compound & functional & result \\
\hline
Pm-3m HfRu(110) on F-43m AlSb(110) & r²SCAN+rVV10 & shortest distance across 2.44 Å; interface dipole 0.201 eV \\
film of cubic RbF(100) on orthorhombic Sb₂S₃(100) & r²SCAN+rVV10 with HSE06 band edges & valence offset (film less substrate) -2.80 eV; conduction offset (film less substrate) 3.16 eV \\